First-principles data

Formula, Method, Bader net charge Q_ads [e], ΔΦ upon adsorption (1 adsorbate per 1.02 nm²) [eV], Wavenumber of the stiffest harmonic adsorbate mode [1/cm]
Al(CH3) adsorbed on Al/Ir-terminated IrAl(110), rev-vdW-DF2, 1.24, -0.35, 3021